Computed values

Formula; Symmetry; Case; Theory; Shortest interatomic distance d(Si–Si) at the highest stress for pairs that were neighbours before straining [angstrom]; d_max(Si–Si) at peak stress over the neighbour pairs of the undeformed lattice [angstrom]
silicon; Fd-3m; in compression along [111], other stresses relaxed; DFT-r2SCAN; 2.24; 2.34